{"compound": "In5P3Te3", "space_group": "P2221", "method": "r2SCAN+rVV10", "calculated density [g cm⁻³]": 5.29, "ΔE vs. competing phases [meV/atom]": 16, "cohesive energy [eV/atom]": 3.21}
{"compound": "LiSc2Rh3", "space_group": "P-3m1", "method": "r²SCAN", "G-modulus [GPa]": 49, "tensile modulus [GPa]": 132}
{"compound": "BaFeO6Te", "space_group": "P312, trigonal", "method": "r2SCAN+U", "remark": "the magnetic order is undecided", "maximum local moment m_max [Bohr magnetons]": 3.41, "saturation magnetization [T]": 0.35, "energy by which FM order is favored over the best competing order [meV per magnetic atom]": 0.0}
{"compound": "(0 0 1) orthorhombic Ge5Y3 surface", "method": "RPBE", "RPBE molecular adsorption energy of N2 [eV]": -0.07}
{"compound": "Cl9Cs3Hg2Mn", "space_group": "P-3m1, trigonal", "method": "HSE06+D3", "maximum local moment m_max [Bohr magnetons]": 4.45, "saturation magnetization [T]": 0.00}
{"compound": "C4HfZr4", "space_group": "P-1, triclinic", "method": "r²SCAN", "mean atomic volume [Å3/atom]": 14.4}
{"compound": "(10-10) Gd3Rh2Tl3 surface", "space_group": "P-62m, hexagonal", "method": "r²SCAN", "work function Φ [eV]": 3.66}
{"compound": "Ag3S4Sb", "space_group": "Pmn21, orthorhombic", "method": "r2SCAN with spin-orbit coupling", "VB-edge spin splitting Δv from r2SCAN [meV]": 0.000, "r2SCAN k-linear spin-splitting coefficient at the VBM [eV Å]": 0.08, "r2SCAN Rashba fraction of the VBM spin texture [%]": 59, "fraction of the valence-band-edge spin texture along a single axis (r2SCAN) [%]": 99, "r2SCAN overall share of valence-band-edge spins along a single axis [%]": 99}
{"compound": "(1 0 0) wurtzite-derived N2TiZn surface", "method": "HSE06, as a correction to r2SCAN", "ionization energy (HSE06) [eV]": 5.25, "EA (HSE06) [eV]": 1.71}
{"compound": "Zr21Nb7C28N", "space_group": "P1", "system": "no spin", "method": "r²SCAN", "ΔHf [eV/atom]": -0.89}
{"compound": "Ag2GeHgSTe3", "space_group": "Cm, monoclinic", "method": "a search for surface states (r2SCAN)", "remark": "a narrow gap among heavy atoms, without spin-orbit coupling", "computed in-gap extent of unoccupied surface states below the bulk CBM [eV]": 0.00, "computed in-gap extent of occupied surface states above the bulk VBM [eV]": 0.00, "computed total extent of surface states into the band gap [eV]": 0.00}
{"compound": "BaC2N2S2", "space_group": "C2/c, monoclinic", "method": "HSEsol", "magnetization M [μB/atom]": 0.00}